Computed values

Q: What does rev-vdW-DF2 give for AlH–acac bond cleavage in AlH(acac)*, leaving AlH* and acac*, on Mo(110) (acac: acetylacetonate) (remark: this method missed its lab check; DFT didn't follow the whole path)?
A: The barrier height from the adsorbed reactant to the transition state is 0.76 eV.

Task: estimate the RPBE//rev-vdW-DF2 result for the reaction H2* → 2 H* on Ru(0001) precovered with 1.9 dmpd per nm² (1.59 nm² cell, dmpd: 2,4-dimethylpentadienyl) (remark: an adsorbed state may be short-lived).
Answer: barrier height from the adsorbed reactant to the transition state 0.01 eV